transition-state theory on r²SCAN+rVV10 run on amorphous SiO2 with 4.1 OH per nm², carrying the product of O-H* + Ru(EtCp)(dmpd) → O-Ru(EtCp)* + Hdmpd, reaction Ru(EtCp)* + H2 → RuH* + EtCpH, in-plane cell area 1.45 nm², pressure of the gas 10 Pa (remark: not checked against measurements; a structure isn't fully relaxed; one patch of a glass that a learned potential made; the precursor's own reaction is doubtful; the reference surface isn't in its lowest form; the reference surface relaxed to a lower form; the slab has a lower form; with estimated vibrations) finished: Arrhenius activation energy of desorption of the gaseous product (250 °C) = 3.76 eV, log10 of the prefactor of desorption of the gaseous product in s⁻¹ (250 °C) = 19.3, log10 of the rate constant of desorption of the gaseous product in s⁻¹ (250 °C) = -17.0